Computed values

r²SCAN+rVV10 predicts that (Mg, F)-codoped TiO$_{2}$ in the α-PbO$_{2}$ structure (1 Mg_Ti + 2 F_O in 16 f.u.) (most stable configuration found, fully relaxed cell, C2 symmetry) (remark: not checked against measurements; the α-PbO2-type cell's phonons weren't tested) has a shortest lattice constant of 4.533 Å, a middle lattice constant of 4.905 Å, a longest lattice constant of 5.508 Å, a volume per formula unit of 30.62 Å³ and a largest displacement from an ideal site of 0.12 Å.
r²SCAN+rVV10 predicts that anatase TiO$_{2}$ co-doped with 1 Mg on Ti and 2 F on O sites per 8 formula units (most stable configuration found, cell and ions fully relaxed, Cm symmetry) (remark: not checked against measurements) has a shortest lattice constant of 3.769 Å, a middle lattice constant of 3.841 Å, a longest lattice constant of 9.507 Å, a volume per formula unit of 34.40 Å³ and a largest displacement from an ideal site of 0.16 Å.
r²SCAN+rVV10 gives Er-doped, O-deficient anatase TiO$_{2}$ (2 Er_Ti + 1 V_O in 16 f.u.) (most stable configuration found, fully relaxed cell, P1 symmetry) (remark: not checked against measurements; the anatase cell is probably only metastable) a shortest lattice constant of 3.803 Å, a middle lattice constant of 3.803 Å, a longest lattice constant of 9.883 Å, a volume per formula unit of 35.73 Å³ and a largest displacement from an ideal site of 0.54 Å.
r²SCAN+rVV10 predicts that anatase TiO$_{2}$ co-doped with 2 Ga on Ti and 2 Cl on O sites per 8 formula units (most stable configuration found, fully relaxed cell, P21 symmetry) (remark: not checked against measurements; the anatase cell is probably only metastable) has a shortest lattice constant of 3.810 Å, a middle lattice constant of 3.810 Å, a longest lattice constant of 10.504 Å, a volume per formula unit of 37.99 Å³ and a largest displacement from an ideal site of 0.72 Å.
r²SCAN+rVV10 predicts that the 4-layer hexagonal (4H) form of SrZrO$_{3}$ (fully relaxed, space group P31c) (remark: not checked against measurements; the 4H hexagonal cell's phonons weren't tested) has a shortest lattice constant of 5.882 Å, a middle lattice constant of 5.882 Å, a longest lattice constant of 10.087 Å, a volume per formula unit of 75.55 Å³ and a largest displacement from an ideal site of 0.99 Å.
r²SCAN+rVV10 gives anatase TiO2 with 1 Sc for Ti and 1 F for O in 8 formula units (lowest arrangement found, stress-free, space group Cmm2) (remark: not checked against measurements) a shortest lattice constant of 3.793 Å, a middle lattice constant of 3.808 Å, a longest lattice constant of 9.690 Å, a volume per formula unit of 34.99 Å³ and a largest displacement from an ideal site of 0.34 Å.
r²SCAN+rVV10 gives brookite TiO2 with 2 Ba for Ti and 2 O vacancies in 8 formula units (lowest arrangement found, stress-free, space group Pc) (remark: not checked against measurements; the brookite cell is probably only metastable; the brookite cell is partly reconstructed; the brookite cell's phonons weren't tested) a shortest lattice constant of 5.603 Å, a middle lattice constant of 5.740 Å, a longest lattice constant of 10.072 Å, a volume per formula unit of 40.35 Å³ and a largest displacement from an ideal site of 1.26 Å.